DFT results

formula, space group, system, theory, theoretical bandgap [eV], experiment
Mg3CdZn4O8, Pm, -, HSE06@PBE, 3.14, -
rutile TiO2, P42/mnm, -, rSCAN, 2.20, "band gap = 3.0 eV (rutile, direct)"
HfVO4, Cmmm, (001)-plane biaxial strain: +1.5%, AM05, 0.00, -
RuPtNi6, Pmm2, -, LDA, 0.00, -